ordered MoS0.25Se1.75 (P3m1) ((0001) biaxial strain, ε = -1%) was studied in PET-MAD-S 1.6+D3(BJ) (machine-learned potential), where its E(ε) − E(0) equals 2.462 meV/atom and its average of the two in-plane principal stresses (tension taken as positive) equals -1.986 GPa. Within PBE+D3, Al2B2N2AsP (P-6m2) (+3.6% shear strain between [11-20] and [0001]) is found to have an E(ε) − E(0) of 0.428 meV/atom and a shearing stress of 0.247 GPa. CsF6RbZr (P-3m1) (uniaxial ε_[1-100] = +1.5%, ε⊥ = 0) was studied in r2SCAN, where its calculated lowest direct bandgap equals 7.565 eV. Within PBEsol, CrFePtPd (Pmm2) is found to have a magnetization M of 0.00 μB/atom. Within PBEsol, LiWO2 (R-3m) is found to have a cell volume per atom of 8.9 Å³ per atom. Within PBEsol, Au2In3Sb (R3m) is found to have a cell volume per atom of 23.9 Å³ per atom. CoMnNi2 (Pmmm) (uniaxial [010] strain of -0.75%) was studied in PBE, where its cell volume per atom equals 11.4 Å³ per atom. Within PET-OMat-S (machine-learned potential), Mg6PdSb (Amm2) (remark: without LO-TO splitting) is found to have a highest phonon wavenumber at q = 0 (without LO–TO splitting) of 277 cm^-1.